First-principles data

Within DFT (r2SCAN), magnesium sulphite [Pnma] is found to have a computed bandgap of 5.18 eV. NaLaScSbO6 [Pc] was studied in hybrid DFT (HSE06), where its computed bandgap equals 5.65 eV. Within DFT (r2SCAN), V2Ru2Ge [R-3m] is found to have a computed bandgap of 0.00 eV. Within G0W0 with spin-orbit coupling, KIrSe2 [R-3m] is found to have a computed bandgap of 1.72 eV. Y2Fe2Si2B [C2/m] was studied in DFT (r2SCAN), where its computed bandgap equals 0.00 eV. Within hybrid DFT (HSE06), strontium squarate [I4/mcm] is found to have a computed bandgap of 3.90 eV. Al2SiTe [I-42d] was studied in DD-RSH-CAM with spin-orbit coupling, where its computed bandgap equals 1.54 eV. Within hybrid DFT (HSE06), InSiTe [R-3m] is found to have a computed bandgap of 0.91 eV.